## a 5-atom Cu cluster on Si(100)-(2×1), with one H on each dimer atom, lowest form found, unreacted with the surface
DFT (PBEsol) results
remark: the same calculation in r2SCAN+rVV10 missed its lab check; rests on an intact structure that is metastable against reacting with the surface
E/atom above the bulk metal: 1.13 eV
cohesive energy per atom of the adsorbed cluster, including its bonding to the surface, vs. free atoms (positive = bound): 2.95 eV
energy required to break up into separate 3- and 2-atom clusters on the surface: 0.92 eV